We ran r²SCAN+rVV10 on FeS₆F₂(001) surface (P1̄) (outermost layer S, subsurface S and S, from the bulk band edges) and found that its E_vac − E_VBM is 5.0 eV.

We ran r²SCAN with HSE06 band edges on a fluorine interstitial in Sr₂TeF₂ (I4/mmm) and found that its trap level Et − Ev (-/0) is 0.75 eV and its trap depth Ec − Et (-/0) is 2.37 eV.

We ran DFT (r2SCAN) on a sulfur–sulfur defect pair (S(Ge)–S(Ge)) in diamond-cubic Ge (Fd3̄m) and found that its association energy (positive means attraction) for S(Ge)⁺ + S(Ge)⁺ ⇌ (S(Ge)–S(Ge))²⁺ is 1.88 eV.

We ran r²SCAN+U on a disordered solid solution of Sr₂V₀.₇₅Fe₀.₂₅O₄ (I4/mmm) (remark: One of its two starts of the spins gave no result, and may have been far lower, so its energies are only upper limits) and found that its E_f is -2.9 eV per atom.

When silicon on the nitrogen site in C₁₂H₁₆CaK₂N₁₂O₁₆ (C2/m) (Wyckoff 8j, x = 0.1, y = 0.27, z = 0.59, at equilibrium with the decomposition phases) is calculated with r²SCAN+rVV10 with HSE06 band edges (remark: further charges may be stable), the defect formation energy E^f for a mid-gap Fermi level is 8.76 eV.

When the Cu–Fe exchange defect in stannite-type FeCu₂GeSe₄ (charge: 0) is calculated with DFT (r2SCAN), the energy required to interchange two atoms on nearby lattice sites is 0.25 eV.

We ran r²SCAN with HSE06 band edges on chromium on the calcium site in Ca₄SiN₄ (P2₁/c) (4e site (0.05, 0.08, 0.38)) (remark: further charges may be stable) and found that its trap level Et − Ev (3+/4+) is 0.36 eV, its trap depth Ec − Et (3+/4+) is 2.10 eV, its trap level Et − Ev (2+/3+) is 0.51 eV, its trap depth Ec − Et (2+/3+) is 1.95 eV, its trap level Et − Ev (+/2+) is 1.09 eV and its trap depth Ec − Et (+/2+) is 1.37 eV.

When praseodymium on the mercury site in β-HgS (F4̄3m) is calculated with r²SCAN+rVV10 with HSE06 band edges (remark: 4f levels left out), the trap level Et − Ev (0/+) is 0.39 eV and the trap depth Ec − Et (0/+) is 0.00 eV.

We ran r²SCAN with HSE06 band edges on Li on Ca's site in Sr2CaWO6 (P21/c) (in the growth that favours it most) and found that its defect formation energy of the +1 charge state for EF at the valence band edge is 0.60 eV, its defect formation energy of the 0 charge state for EF at the valence band edge is 1.16 eV and its defect formation energy of the -1 charge state for EF at the valence band edge is 2.34 eV.

When GaBiTeO₆(112̄0) surface (P312) (outermost layer a half-occupied layer of O, subsurface a half-occupied layer of O and O, from the bulk band edges) is calculated with hybrid DFT (HSE06), the E_vac − E_VBM is 7.2 eV.

We ran r²SCAN+U on a disordered solid solution of Fe₀.₂₅Ni₀.₇₅TiO₃ (R3̄) and found that its average Ni–O bond length is 2.08 Å and its average Fe–O bond length is 2.13 Å.

We ran hybrid DFT (HSE06) on an indium-site vacancy in InBiBa₂Se₅ (Cmc2₁) and found that its trap level Et − Ev (+/3+) is 0.33 eV, its trap depth Ec − Et (+/3+) is 1.45 eV, its trap level Et − Ev (-/+) is 0.86 eV, its trap depth Ec − Et (-/+) is 0.92 eV, its trap level Et − Ev (3-/-) is 1.21 eV and its trap depth Ec − Et (3-/-) is 0.57 eV.

We ran DFT (r2SCAN) on an aluminum–lithium defect pair (Al(Zn)–Li(Zn)) in zinc blende ZnSe (F4̄3m) and found that its association energy (positive means attraction) for Al(Zn)⁺ + Li(Zn)⁻ ⇌ (Al(Zn)–Li(Zn))⁰ is 0.41 eV.

When Bi₂SeS₂(101) surface (Immm) (outermost layer Bi, subsurface S, from the bulk band edges) is calculated with r²SCAN+rVV10, the E_vac − E_VBM is 4.9 eV.

We ran DFT (r2SCAN) on Ca₄Ni₃C₃N₂(001) surface (C2/m) (outermost layer Ca, subsurface N) and found that its surface energy γ is 0.8 J m-2.

We ran DFT (r2SCAN) on MgZn2-type Tc₂Tb(0001) surface (outermost layer a half-occupied layer of Tc, subsurface Tb) and found that its change in distance of the outermost Tc atoms from the slab midplane on relaxation is -0.45 Å.

We ran DFT (r2SCAN) on ZnLaPO(100) surface (P4/nmm) (outermost layer ZnLaPO, subsurface ZnLaPO, from the bulk band edges) and found that its electron affinity (EA) is 3.0 eV.

We ran hybrid DFT (HSE06) on a chlorine–oxygen defect pair (Cl(O)–Oᵢ) in monoclinic ZrO₂ (remark: Cl_O–O_i(+3) has rearranged away from the named sites) and found that its metastable trap level Et − Ev (2+/3+) is 1.52 eV and its metastable trap depth Ec − Et (2+/3+) is 3.69 eV.

When a holmium-site vacancy in zircon-type HoAsO₄ is calculated with r²SCAN with HSE06 band edges (remark: further charges may be stable), the 300 K emission peak width (FWHM) for capture of a CBM electron by the -2 charge state is 0.76 eV.

We ran r²SCAN with HSE06 band edges on an oxygen-site vacancy in WLi₄O₅ (P1̄) (Wyckoff 2i, at 0.28 0.01 0.25 in direct coordinates) (remark: further charges may be stable) and found that its number of unpaired electrons (q = +2) is 0.00, its number of unpaired electrons (q = +1) is 1 and its number of unpaired electrons (q = 0) is 0.00.

When zirconium on the thulium site in TmRbO₂ (R3̄m) is calculated with r²SCAN with HSE06 band edges (remark: further charges may be stable), the ZPL position for hole capture by a center of charge 0 is 4.51 eV, the Franck-Condon shift dFC for capture of a hole by a center of charge 0 is 0.99 eV, the mean phonon energy Eph for capture of a hole by the 0 charge state is 60 meV, the lower limit of the Huang-Rhys parameter for hole capture at q = 0 is 16.6, the classical hole capture barrier (q = 0) is 3.12 eV and the emission peak energy for radiative hole capture in charge state 0 is 3.52 eV.

When CuB₂F₈(010) surface (C2/m) (outermost layer 2 F, subsurface CuB₂F₄) is calculated with r²SCAN+rVV10, the isotropic surface stress f (tensile positive) is 0.1 N/m.

We ran DFT (r2SCAN) on Sn₂Co₂Th(001) surface (P4/nmm) (outermost layer Co, subsurface 2 Sn) and found that its vacuum work function is 3.7 eV.

When an oxygen–oxygen defect pair (Oᵢ–Oᵢ) in HfO₂ (Pca2₁) is calculated with hybrid DFT (HSE06) (remark: the host may rearrange around O_i(+2)), the association energy (positive means attraction) for Oᵢ⁰ + Oᵢ²⁺ ⇌ (Oᵢ–Oᵢ)²⁺ is 0.39 eV.